Simulation summary

At the HSE level, the (31-1) surface of BaC2 (C2/c) (ending in BaC2 over BaC2, from the bulk band edges) shows an ionization potential of 5.26 eV.
According to r²SCAN, the Zn2Ge3O8 (111) surface (C2/m, No. 12) (O termination above GeO, from the bulk band edges) has an ionization potential of 7.44 eV.
At the HSE level, the AlInZnO4 (110) surface (Cmcm, No. 63) (ZnAl termination above O, from the bulk band edges) shows an ionization potential of 7.08 eV.
At the r²SCAN+U level, the WCrF6 (11-20) surface (R-3, No. 148) (F termination above F and F, from the bulk band edges) shows an ionization potential of 6.74 eV.
According to r²SCAN, the alpha-uranium oxytetrafluoride (10-10) surface (a half-occupied layer of F termination above 2 O, from the bulk band edges) has an ionization potential of 10.35 eV.
At the r²SCAN level, the fergusonite lanthanum niobate (110) surface (La termination above O, from the bulk band edges) shows an ionization potential of 5.34 eV.
At the r²SCAN level, the CoNd2BaS5 (001) surface (I4/mcm, No. 140) (a half-occupied layer of S termination above Nd2S, from the bulk band edges) (remark: 4f levels left out) shows an ionization potential of 6.01 eV.
At the HSE level, the (010) surface of Mg2PN3 (Cmc21) (ending in N over Mg2P, from the bulk band edges) shows an ionization potential of 5.45 eV.
According to HSE, the ScZnAgF6 (10-12) surface (P-31c, No. 163) (2 F termination above 2 F and ZnSc, from the bulk band edges) has an ionization potential of 8.05 eV.
At the r²SCAN+rVV10 level, the CdAg2SiSe3S (001) surface (Cm, No. 8) (a half-occupied layer of Ag termination above 2 Se, from the bulk band edges) shows an ionization potential of 4.99 eV.
According to r²SCAN+rVV10, the (11-1) surface of Ba3Si2As4 (C2/c) (ending in Ba over As, from the bulk band edges) has an ionization potential of 2.46 eV.
According to HSE, the tetragonal double perovskite GaSr2SbO6 (100) surface (2 O termination above Sr2GaSbO2, from the bulk band edges) has an ionization potential of 7.79 eV.
At the HSE level, the Co2V2O11Se2 (10-2) surface (P2_1/m, No. 11) (2 O (out of V2O2) termination above O, 2 V (out of V2O2), 4 O, Co2O, Se, O, O2Se, O2Se, O, Se, Co2O, 4 O and V2O2, from the bulk band edges) shows an ionization potential of 8.40 eV.
According to r²SCAN, the MnLaSbO (110) surface (P4/nmm, No. 129) (a half-occupied layer of MnO termination above LaSb, from the bulk band edges) has an ionization potential of 3.86 eV.
At the HSE level, the C16H6O8Zn2 (110) surface (C2/c, No. 15) (O termination above O and H, from the bulk band edges) shows an ionization potential of 6.70 eV.
At the HSE level, the Mo2ZnBaO8 (10-10) surface (P-3m1, No. 164) (O (out of MoO2) termination above MoO (out of MoO2) and 2 O, from the bulk band edges) shows an ionization potential of 9.84 eV.
According to r²SCAN, the YBa4SbO8 (010) surface (Cmmm, No. 65) (O termination above Ba2O, from the bulk band edges) has an ionization potential of 3.85 eV.
According to HSE, the (100) surface of alpha-cristobalite SiO2 (P41212) (ending in O over Si, from the bulk band edges) has an ionization potential of 10.28 eV. As measured, SiO2 (amorphous) has an ionisation energy of 9.4 eV.
At the r²SCAN level, the (001) surface of Bi2S6O21 (P-1) (ending in O over O and S, from the bulk band edges) shows an ionization potential of 9.48 eV.
According to HSE, the TiAgLaO4 (001) surface (P4/nmm, No. 129) (Ag termination above O, from the bulk band edges) has an ionization potential of 6.40 eV.
At the r²SCAN+rVV10 level, the (1-10) surface of C7H5LaO7S (P-1) (ending in 2 H (out of 3 H) over H (out of 3 H) and CHO2, from the bulk band edges) shows an ionization potential of 6.07 eV.
At the HSE level, the (10-10) surface of Sr5As3H (P63/mcm) (ending in As over Sr, from the bulk band edges) shows an ionization potential of 4.02 eV.
According to HSE, the FeLa3SiS7 (11-20) surface (P6_3, No. 173) (La termination above La and S, from the bulk band edges) has an ionization potential of 2.88 eV.
According to HSE, the AlNa3K6Sb4 (10-12) surface (P6_3/mmc, No. 194) (a half-occupied layer of K termination above Sb, from the bulk band edges) has an ionization potential of 3.00 eV.
According to r²SCAN, the ZrPdF6 (01-12) surface (R-3, No. 148) (F termination above 2 F, from the bulk band edges) has an ionization potential of 8.40 eV.
According to HSE, the (101) surface of Ba2ZnGe2O7 (P-421m) (ending in O (out of GeO) over Ba, 2 O, Ge (out of GeO) and ZnO, from the bulk band edges) has an ionization potential of 6.66 eV.
According to r²SCAN, the V2CoSe4 (001) surface (C2/m, No. 12) (Se termination above a half-occupied layer of Co and V, from the bulk band edges) has an ionization potential of 5.43 eV.
At the r²SCAN level, the IrMn2Ba3O9 (10-14) surface (R-3m, No. 166) (a half-occupied layer of O termination above Mn2O2, from the bulk band edges) shows an ionization potential of 5.38 eV.
At the HSE level, the Bi2Sr4O (101) surface (I4/mmm, No. 139) (a half-occupied layer of SrO termination above Sr, from the bulk band edges) shows an ionization potential of 2.65 eV.
According to HSE, the (011) facet of K2ReOCl5 (potassium oxopentachlororhenate(V)) (Pnma, No. 62) (KCl termination above Cl and O, from the bulk band edges) has an ionization potential of 5.94 eV.
According to HSE, the Al3Ba3P5 (10-11) surface (R-3c, No. 167) (Al termination above Al and P, from the bulk band edges) has an ionization potential of 5.01 eV.
At the HSE level, the (001) surface of Sc2V2O7 (P-1) (ending in ScO over O, from the bulk band edges) shows an ionization potential of 5.90 eV.